Computed values

transition-state theory on rev-vdW-DF2//r2SCAN+rVV10 predicts that the reaction [C6H6N]* + MoO2Cl2 → Cl* + [C6H6N]MoO2Cl at a full inhibitor layer of aniline (bound by aniline + NH2* → C6H6N* + NH3; 3.8 per nm²) on aminated (001) surface of monoclinic HfO$_2$ with bridging NH$_2$ and OH densities of 3.8 and 3.8 nm⁻², respectively (1.06 nm² cell, gas at 10 Pa) (remark: not checked against measurements; an unconfirmed saddle; the slab has a lower form; with estimated vibrations) has a log10 of the net rate per site in s⁻¹, ignoring competing reactions (250 °C) of -8.9, a log10 of the net rate per site in s⁻¹, ignoring competing reactions (400 °C) of -7.1 and a log10 of the net rate per site in s⁻¹, ignoring competing reactions (550 °C) of -5.9.
transition-state theory on optB88-vdW//r2SCAN+rVV10 gives the reaction Ru(tmm)(CO)3 → Ru(tmm)(CO)2* + CO* (Ru(tmm)(CO)3 = tricarbonyl(trimethylenemethane)ruthenium) at a full inhibitor layer of thiophene (bound by thiophene → C4H3S* + ½ H2; 4.7 per nm²), less one molecule per cell, on clean Cu(111) (1.48 nm² cell, gas at 10 Pa) (remark: not checked against measurements; from a constrained structure, not a true saddle; the inhibitors move aside, over an unknown barrier; with estimated vibrations) a log10 of the net rate per site in s⁻¹, ignoring competing reactions (150 °C) of -20.0, a log10 of the net rate per site in s⁻¹, ignoring competing reactions (250 °C) of -16.4 and a log10 of the net rate per site in s⁻¹, ignoring competing reactions (350 °C) of -13.9.
transition-state theory on optB88-vdW//r2SCAN+rVV10 predicts that the reaction TiBr4 → TiBr3* + Br* at a full inhibitor layer of (dimethylamino)trimethylsilane (bound by SiMe3(NMe2) → SiC5H14N* + ½ H2; 1.9 per nm²), less one molecule per cell, on bare Ru(0001) (1.57 nm² cell, gas at 10 Pa) (remark: not checked against measurements; an unconfirmed saddle; other bonds change too; the inhibitors move aside, over an unknown barrier; the product can fall back, so it assumes a further step that takes 1 s; with estimated vibrations) has a log10 of the net rate per site in s⁻¹, ignoring competing reactions (250 °C) of -1.9, a log10 of the net rate per site in s⁻¹, ignoring competing reactions (400 °C) of -1.4 and a log10 of the net rate per site in s⁻¹, ignoring competing reactions (550 °C) of -1.0.
transition-state theory on optB88-vdW//r2SCAN+rVV10 gives the reaction MoO2(acac)2 → C10H13MoO6* + H* (by C-H scission; MoO2(acac)2 = bis(acetylacetonato)dioxomolybdenum) at a full inhibitor layer of acetic acid (bound by AcOH → C2H3O2* + ½ H2; 7.4 per nm²) on clean W(110) (1.48 nm² cell, gas at 10 Pa) (remark: not checked against measurements; from a constrained structure, not a true saddle; the final products' energy is unknown; the inhibitors move aside, over an unknown barrier; with estimated vibrations) a log10 of the net rate per site in s⁻¹, ignoring competing reactions (150 °C) of -40.9, a log10 of the net rate per site in s⁻¹, ignoring competing reactions (250 °C) of -34.2 and a log10 of the net rate per site in s⁻¹, ignoring competing reactions (350 °C) of -29.7.
transition-state theory on HSE06-D3(BJ)//r2SCAN+rVV10 gives the reaction O-H* + MoO2Cl2 → O-MoO2Cl* + HCl at a full inhibitor layer of (dimethylamino)dimethyl(3,3,3-trifluoropropyl)silane (bound by SiMe2(C2H4CF3)(NMe2) + H* → SiC5H10F3* + C2H7N; 2.1 per nm²), less one molecule per cell, on a-SiO$_2$ with a surface OH coverage of 4.1 per nm² (1.45 nm² cell, gas at 10 Pa) (remark: not checked against measurements; one patch of a glass that a learned potential made; the slab has a lower form; with estimated vibrations) a log10 of the net rate per site in s⁻¹, ignoring competing reactions (250 °C) of -1.8, a log10 of the net rate per site in s⁻¹, ignoring competing reactions (400 °C) of -1.8 and a log10 of the net rate per site in s⁻¹, ignoring competing reactions (550 °C) of -1.8.
transition-state theory on rev-vdW-DF2//r2SCAN+rVV10 gives the reaction Ru(EtCp)(NC4H4) → C11H12NRu* + H* (by C-H scission, on the surface's metal atoms; Ru(EtCp)(NC4H4) = (ethylcyclopentadienyl)(pyrrolyl)ruthenium) on TiN(100) (clean surface) (1.16 nm² cell, gas at 10 Pa) (remark: this method missed its lab check on sticking probabilities; a lower, reacted state exists; a structure isn't fully relaxed; assumes that the H is carried off) a log10 of the net rate per site in s⁻¹, ignoring competing reactions (150 °C) of -9.2, a log10 of the net rate per site in s⁻¹, ignoring competing reactions (250 °C) of -4.9, a log10 of the net rate per site in s⁻¹, ignoring competing reactions (350 °C) of -1.9 and a log10 of the net rate per site in s⁻¹, ignoring competing reactions (450 °C) of 0.2.